{"compound": "Ta2V2WCr", "space_group": "P4mm", "method": "HSE12", "density of states within about 0.4 eV of the Fermi level [states/eV per atom]": 0.770}
{"compound": "Si2GeC", "space_group": "P-4m2", "method": "GGA-PBEsol", "density of states within about 0.4 eV of the Fermi level [states/eV per atom]": 0.197}